Calculated properties

optB88-vdW//rev-vdW-DF2 gives the reaction RuCl4* + Si* → RuCl3* + SiCl* on Ru(0001) (remark: the same calculation in rev-vdW-DF2 missed its lab check; close to its periodic image, so may depend on the cell's size) an activation barrier with respect to the separately adsorbed reactants of 0.92 eV.